Computed values

monoclinic Nb2Te2S (space group P21/m, monoclinic) / r²SCAN / resistivity–mean free path product along the worst axis: 89.7 ×10⁻¹⁶ Ω m²